{"compound": "amorphous Al2O3 bearing 7.2 OH groups per square nanometer", "system": "Ti atom (bonded to 4 Br, and to 2 O of the surface) of intact adsorbed TiBr4, 0.90 nm⁻² coverage", "method": "r2SCAN ΔSCF on r2SCAN+rVV10 geometries", "remark": "not checked against measurements; one small patch, and a learned potential made the glass; the surface is metastable, as it has a lower form; partly dissociated, with a bond stretched by over 18%; a bond of the surface opens; less sure for a transition metal in a compound", "initial-state part of the Ti 2p3/2 shift (relative to Ti bonded to 4 Br in gaseous TiBr4) [eV]": -0.46}
{"compound": "clean anatase TiO2(101) surface", "system": "surface Ti atom (bonded to 5 O, and to N of the adsorbate; 0.8 Å below the adsorbate-free surface's top heavy atom; one of 2 alike) beside the adsorbed product of the step Hf(NMe2)4 → Hf(NMe2)3* + NMe2*, 0.86 nm⁻² coverage", "method": "r2SCAN ΔSCF on r2SCAN+rVV10 geometries", "remark": "its lab check passed, but had no case like this; the product may have lower forms; less sure for a transition metal in a compound", "initial-state part of the Ti 2p3/2 shift (relative to the substrate's own line) [eV]": -0.14}